According to DD-r2SCANH, Cr at the Si position (site 2 of 2) in y-Y2Si2O7 (sublattice concentration 1/8) has a calculated widest band gap in the vicinity of the Fermi level of 6.414 eV, a calculated HOMO-LUMO gap of 6.414 eV, a total magnetization of the cell of 2 μB and a maximum spin magnetic moment on a single atom of 1.672 μB.
At the DFT-PBEsol level, Pd at the Rh position in RhTeBr (P3m1, no. 156) (sublattice concentration 1/9) shows a calculated widest band gap in the vicinity of the Fermi level of 0.408 eV and a calculated HOMO-LUMO gap of 0.000 eV.
According to HISS+SOC, Ga7P3As3Sb (R3m, no. 160) has a calculated widest band gap in the vicinity of the Fermi level of 0.693 eV and a calculated HOMO-LUMO gap of 0.693 eV.
According to PBEsol0, Pt at the Be position in orthorhombic BeSiN2 (sublattice concentration 1/8) has a calculated widest band gap in the vicinity of the Fermi level of 2.691 eV, a calculated HOMO-LUMO gap of 2.198 eV, a total magnetization of the cell of 2 μB and a maximum spin magnetic moment on a single atom of 0.934 μB.